DFT results

Q: What does r²SCAN give for Se dopant at the coincident-lattice interphase boundary between Cu(111) and body-centred cubic Ta(110) (most stable solute site, one solute atom every 0.78 nm², 14:10 match of surface cells, rotated 10.2°, Ta strained 3.1% and -2.7% in-plane) (remark: an idealized interface, with no sites tried inside the Ta)?
A: The d_min(Se-Cu) at the Se solute is 2.40 Å, the d_min(Se-Ta) at the Se solute is 2.52 Å, the Bader charge of solute Se is -0.83 e and the Voronoi volume VV of solute Se is 14.4 Å^3.